TcBa2H7 (Cm, #8) was studied in B1WC, where its calculated energy gap equals 2.7 eV.
Within DD-r2SCANH, gallium orthovanadate (Cmcm, #63) (lattice parameters set to AlVO4 values) is found to have a calculated Eg (direct) of 5.795 eV.